DFT results

DFT-PBE predicts that an ordered In0.5Ga0.5As0.5Sb0.5(11-20) slab (space group P3m1) (8.7 Å film) has an electron affinity of 3.96 eV.
DFT (LDA) gives the (010) surface of Sb4S3Te3 (space group C2/m) (4.1 Å film) an electron affinity of 3.83 eV.
HSE06@PBE gives silicon substituting for antimony (Si_Sb) (3-fold site) in a sheet of ordered BiSbSe0.5TeS1.5 (25% Si) an electron affinity of 4.74 eV.
WC predicts that a zinc-blende gallium(III) nitride(110) slab (11.3 Å film) has an electron affinity of 4.36 eV. Measurements on GaN (P63mc) find an electron affinity of 4.1 eV.